Formula, Space group, System, Method, Remark, Result, measured
K3Ca2F7, I4/mmm, -, PET-MAD-S 1.6 (machine-learned potential), -, formation energy per atom -3.58 eV/atom, -
NaGaCl3Br, #8, ordered Cm structure with 44% unlike-atom pairs, GGA-PBEsol, -, theoretical bandgap energy 3.72 eV, -
Cr4AlN3, #194, -, MS1, -, net spin moment 1.27 Bohr magnetons per atom, -
CaIrO3-type Al2O3, #63, -, r2SCAN meta-GGA, -, length of lattice vector a 2.647 Å; length of lattice vector b 8.842 Å; lattice parameter c 6.961 Å; calculated density 4.156 g/cc; avg. NN distance r_NN 1.861 Å, "Al2O3 (hexagonal, R-3c): density = 4 g/cm³"
AlMnNi2C, #123, -, HSE06 hybrid DFT, -, cell volume per atom 11.2 Å3/atom, -
double perovskite LiLa2RuO6, -, -, AM05, doubtful: the gap is so narrow that the bands may be crossed or inverted, theoretical bandgap energy 0.13 eV, -
CrRh3, #221, +1% biaxial strain parallel to (001), MACE-MPA-0 (machine-learned potential), -, cell volume per atom 14.0 Å3/atom, -
RuSi, #129, -, PBEsol+DMFT, -, maximum PM-phase persistent d-shell moment 0.090 μ_B; maximum short-time (τ = 0) d-shell moment 1.442 μ_B; mass enhancement m*/m 1.140, -
Fe2Sn, #194, -, GGA-PBEsol, -, net spin moment 1.40 Bohr magnetons per atom, -
PtSn2V2S10, #164, -, GAM, -, theoretical bandgap energy 0.00 eV, -
Mn2Co21B6, #225, +1.5% biaxial strain parallel to (001), GGA-PBEsol, -, theoretical bandgap energy 0.00 eV, -
C4S6, P21/c, at 1.5 GPa, r2SCAN+D4, doubtful, CBM effective mass 1.10 m₀, -